formula & system & functional & remark & result \\
\hline
structural model 2 of SiO2 on (001)-oriented Si & Si atom (bonded to 1 H at 1.50 Å, 1 O at 1.74 Å and 3 Si at 2.39 to 2.50 Å; bonded to the added H; 0.8 Å into the Si from the interface) at interstitial H (charge -1; at the interface) in a stack & PBEsol ΔSCF on HSE06 geometries & atoms' shifts narrowly missed their lab check; one small model of the interface; the frozen core made Si's shifts 12% too large in test molecules & Si 2p XPS chemical shift from the mean binding energy inside the defect-free silicon 0.11 eV; Si 2p core-level shift in the initial-state approximation, relative to the average for atoms inside the silicon in the absence of the defect -0.21 eV; screening contribution to the Si 2p binding-energy shift with respect to the average inside the silicon without the defect 0.32 eV \\
SiO2/4H-SiC(11-20) & Si atom (bonded to 3 C at 1.86 to 1.99 Å; 1.8 Å from the defect's centre; 2.4 Å into the 4H-SiC from the interface) at a C vacancy (charge 0; 3.8 Å into the 4H-SiC from the interface) in a stack & r²SCAN ΔSCF on HSE06 geometries & atoms' shifts narrowly missed their lab check; one small model of the interface; the frozen core made Si's shifts 12% too large in test molecules & Si 2p core-level shift (CLS) referenced to the average binding energy inside the 4H-SiC with the defect absent -0.39 eV \\
diamond cubic Si & Ge at a substitutional site neighboring Se at a substitutional site, charge 0, atom: Si with 3 Si at 2.33 to 2.34 Å and 1 Se at 2.49 Å, 2.5 Å from the defect & r²SCAN ΔSCF & such values missed their lab check; one k-point can split like atoms by about 0.3 eV; the frozen core may make Si's shifts 10 to 20% too large & Si 2p core-level shift relative to the perfect crystal 0.24 eV; initial-state Si 2p binding-energy shift with respect to the pristine crystal 0.65 eV; final-state relaxation contribution to the Si 2p BE shift from the perfect-lattice value -0.41 eV \\